In3GaSe3S3 in P1 by DFT (LDA) => excess enthalpy over a mechanical mixture of R3 In₃GaS₆ and R3 In₃GaSe₆ 7.554 meV/atom